crystal, space group, system, theory, remark, result
orthorhombic Ta2Ti3ZrGe4, Amm2, -, AM05, -, density of states within about 0.4 eV of the Fermi energy 0.514 states/eV per atom
Ta4AuC2P, P-6m2, "neutral C-on-Au antisite, 32-atom cell", rSCAN, -, density of states within about 0.4 eV of the Fermi energy 0.324 states/eV per atom
cubic Zn6W, Fm-3m, "neutral zinc-on-tungsten antisite defect, supercell of 28 atoms", HSE, doubtful, density of states within about 0.4 eV of the Fermi energy 0.340 states/eV per atom
trigonal platinum dibismuthide, P-3m1, "antimony incorporated on the bismuth sublattice, with 5.56% antimony", HSE, -, density of states within about 0.4 eV of the Fermi energy 0.462 states/eV per atom
ScZr2ZnN, P4/mmm, "neutral O interstitial, 30-atom cell", r²SCAN, -, density of states within about 0.4 eV of the Fermi energy 0.501 states/eV per atom
orthorhombic WTaSi, Pnma, "niobium incorporated on the tantalum sublattice, substituted fraction x = 1/8", r²SCAN, -, density of states within about 0.4 eV of the Fermi energy 0.565 states/eV per atom
Nb3In, Pm-3n, -, GGA-PBEsol, -, density of states within about 0.4 eV of the Fermi energy 1.329 states/eV per atom
cubic mercury chromite, Fd-3m, "zinc incorporated on the mercury sublattice, substituted fraction x = 1/4", GGA-PBEsol, -, density of states within about 0.4 eV of the Fermi energy 0.259 states/eV per atom; spin polarization near the Fermi level 95.53 %; cell spin magnetic moment 23.97 μB; highest spin moment of any atom 2.841 μB